Computed values

dinickel silicide (Ni2Si) [P-62m], using the Pt2Si cell parameters by DFT (PBEsol) => density of states within about 0.2 eV of the Fermi energy 0.378 states/eV per atom
LaOs3Si2 [P6/mmm] by DFT (PBE) (remark: doubtful) => density of states within about 0.2 eV of the Fermi energy 0.870 states/eV per atom
AuSb4 [Ccce] by r2SCAN meta-GGA (remark: doubtful) => density of states within about 0.2 eV of the Fermi energy 0.415 states/eV per atom
ordered NiGe0.5Si0.5 [Pmc2_1] by revPBE => density of states within about 0.2 eV of the Fermi energy 0.282 states/eV per atom
IrPt2NiSi4 [Pm], +1.5% biaxial strain in the (100) plane by DFT (PBE) => density of states within about 0.2 eV of the Fermi energy 0.278 states/eV per atom, energy relative to the unstrained structure 6.432 meV atom⁻¹, average in-plane stress (σxx + σyy)/2 (tensile > 0) 4.705 GPa
YAuIn [P-62m] by DFT (PBE) (remark: doubtful) => density of states within about 0.2 eV of the Fermi energy 0.371 states/eV per atom
SnCdSe2 [P4/mmm], uniaxially strained by +2.4% along [001] by r2SCAN meta-GGA (remark: doubtful: the differences between the cells may be largely numerical noise or rounding) => density of states within about 0.2 eV of the Fermi energy 0.178 states/eV per atom
CaMgHf2P4 [P4/mmm], +2.25% shear, axes [110] and [001] by DFT-LDA (remark: doubtful) => density of states within about 0.2 eV of the Fermi energy 0.235 states/eV per atom